Computed values

Mo(110)-(2×1) with 0.5 ML of O in threefold hollow sites, surface Mo atom (bonded to O and 10 Mo, and to O of the adsorbate; 1.1 Å below the adsorbate-free surface's top heavy atom) beside intact adsorbed acetic acid, surface coverage 0.89 nm⁻² by PBEsol ΔSCF on r²SCAN+rVV10 geometries -> core-level Mo 3d5/2 binding energy (from the Fermi level, calibrated to one measured line) 228.15 eV, core-level Mo 3d5/2 binding-energy shift (relative to the substrate's own line) 0.26 eV